DFT results

oxygen vacancy near the Si<sub>4</sub>O<sub>5</sub>N<sub>2</sub>/Si(001) interface, at a depth of 0.4 Å in amorphous Si<sub>4</sub>O<sub>5</sub>N<sub>2</sub> from interface 2, 2-fold coordinated by Si by DFT-HSE06 (remark: one site in one model; shallow levels aren't counted) -> defect charge stable across the Si bandgap 0.00 e
a Si dangling bond (backed by three O) with added OH near the interface of SiO2 on Si(001), 3.1 Å into the amorphous SiO2 from interface 1 by DFT-r2SCAN (remark: one site in one model; shallow levels aren't counted; a lower structure may be missing) -> defect charge stable across the Si bandgap 0.00 e
a Si dangling bond (backed by three Si) near the interface of La-doped HfO2/SiO2 on Si(001), 0.7 Å into the Si from interface 4, the lower (001) face of Si against SiO2 by DFT-r2SCAN (remark: one site in one model; shallow levels aren't counted) -> defect charge stable across the Si bandgap 0.00 e